First-principles data

ZrSn2S4Se2 (P3m1), +1.5% uniaxial strain along [11-20] by MACE-MPA-0+D3(BJ) (machine-learned potential) → energy difference ΔE with respect to the unstrained lattice 1.759 meV atom⁻¹, uniaxial tensile stress (negative in compression) 1.615 GPa